Computed values

- amorphous indium gallium zinc oxide with an atomic ratio of In:Ga:Zn = 5:1:3, Zn atom (bonded to 5 O; to 4 O without the defect; 2.98 Å from the defect) at an O vacancy with one H 3.7 Å away (charge +1; as H on metal; the missing O was bonded to 3 In and 1 Zn; the metals nearest to the vacant site are Zn at 1.6 Å, In at 2.1 Å, In at 2.6 Å, Zn at 3.0 Å and In at 3.0 Å): r²SCAN (remark: such values missed their lab check; a learned potential made the glass) ⁶⁷Zn quadrupole coupling C_Q (eQV_zz/h) 16.4 MHz, EFG asymmetry parameter η 0.34